Q: What does r2SCAN+rVV10 give for RbTlTcBr6 (C2/c)?
A: The magnitude of the Tc spin magnetic moment with spin-orbit coupling is 2.14 μB.

Task: estimate the DFT-r2SCAN result for PtCrHfO6 (P42nm).
Answer: magnitude of the Cr spin magnetic moment with spin-orbit coupling 1.81 μB and total spin magnetic moment with spin-orbit coupling 2.01 μB per formula unit